Calculated properties

- hexagonal intermetallic Mg3Ir (P63cm, No. 185), r2SCAN lattice parameters and atomic positions: PBEsol + Boltzmann transport with a constant relaxation time (remark: the same calculation in r2SCAN missed its lab check on Hall coefficients for a constant mean free path; the mean Hall coefficient's sign depends on the scattering that is assumed) ordinary low-field Hall coefficient RH for B ∥ a at 295 K (negative for electrons) 0.814 ×10⁻¹⁰ m³/C, ordinary weak-field Hall coefficient at 295 K with the field along the c axis (negative for electron-like carriers) 3.69 ×10⁻¹⁰ m³/C, ordinary RH at 295 K (low-field limit, directional average, negative if electron-like) 1.77 ×10⁻¹⁰ m³/C
- Nb2CP MAX phase, r2SCAN lattice parameters and atomic positions: r2SCAN + Boltzmann transport with a constant relaxation time (remark: this method missed its lab check on Hall coefficients for a constant mean free path) ordinary low-field Hall coefficient RH for B ∥ a at 295 K (negative for electrons) -3.03 ×10⁻¹⁰ m³/C, ordinary weak-field Hall coefficient at 295 K with the field along the c axis (negative for electron-like carriers) -1.64 ×10⁻¹⁰ m³/C, ordinary RH at 295 K (low-field limit, directional average, negative if electron-like) -2.57 ×10⁻¹⁰ m³/C